First-principles data

We ran optB86b-vdW on a neutral Ti vacancy (site 6 of 7) in monoclinic ordered Hf$_{0.125}$Ti$_{0.875}$Si in #6 (32-atom cell, from the pure elements) (remark: doubtful: it includes the strain energy of another functional's geometry) and found that its ΔE$_f$ is 3.38 eV.
We ran r²SCAN on a neutral N vacancy (next to 6 Mo) in hexagonal ordered W$_{0.25}$Mo$_{0.75}$N in #187 (32-atom cell, from the pure elements) and found that its ΔE$_f$ is 1.69 eV.
We ran PBEsol on a neutral Ge vacancy (site 2 of 2) in monoclinic CGeSi$_2$ in #6 (32-atom cell, from the pure elements) and found that its ΔE$_f$ is 2.67 eV.
We ran SevenNet-l3i5+D3(BJ) (machine-learned potential) on a neutral Mo vacancy (next to 3 S and 3 Se) in trigonal Mo$_2$SSe$_7$W$_2$ in #156 (36-atom cell, from the pure elements) and found that its ΔE$_f$ is 4.17 eV.
We ran r²SCAN on a neutral Cu interstitial in CuAlCl4 in P-42c (24-atom cell, from the pure elements) and found that its ΔE$_f$ is 2.81 eV.
When neutral H at an interstitial site in rhombohedral GeS (germanium(II) sulfide) in #160 (32-atom cell, Ge-rich) is calculated with optB86b-vdW (remark: doubtful: it includes the strain energy of another functional's geometry), the ΔE$_f$ is 1.81 eV.
We ran PBEsol on a neutral Si vacancy (next to 1 Ge and 3 Si) in SiGe in Cm (36-atom cell, Ge-rich) and found that its ΔE$_f$ is 2.65 eV.
When a neutral Cu vacancy (site 2 of 2) in Cu2AlGaS4 in I-4 (32-atom cell, from the pure elements) is calculated with PBE, the ΔE$_f$ is 0.77 eV.
We ran PBE+D3(BJ) on a neutral Cs-on-K antisite in monoclinic ordered Cs$_{0.5}$K$_{0.5}$Cl in #11 (32-atom cell, from the pure elements) (remark: doubtful: it includes the strain energy of another functional's geometry) and found that its ΔE$_f$ is 0.47 eV.
When a neutral Ge-on-Si antisite in Ge2SiN4 in I-42d (28-atom cell, from the pure elements) is calculated with r²SCAN, the ΔE$_f$ is 2.65 eV.
We ran PBEsol on a neutral K vacancy in orthorhombic BrCsIK in #25 (under +1% of biaxial strain in the (100) plane (on the ordered crystal's own axes), 32-atom cell, from the pure elements) and found that its ΔE$_f$ is 4.15 eV.
We ran PBEsol on a neutral In vacancy (site 1 of 6) in trigonal ordered In$_{0.75}$Ga$_{0.25}$N in #156 (48-atom cell, from the pure elements) and found that its ΔE$_f$ is 6.35 eV.